At the PBEsol ΔSCF on r2SCAN+rVV10 geometries level, a surface Co atom (bonded to 9 Co, and to Cl of the adsorbate; 0.1 Å above the adsorbate-free surface's top heavy atom; one of 4 alike) beside intact adsorbed HfCl4 on pristine cobalt (0001) substrate (adsorbate coverage of 1.19 per nm²) (remark: its lab check passed, but had no case like this; its calibration, in a metal, may not carry over; about the mean of a spin-split line) shows a Co 2p3/2 core-level binding energy relative to EF (calibrated against one experimental peak) of 778.14 eV.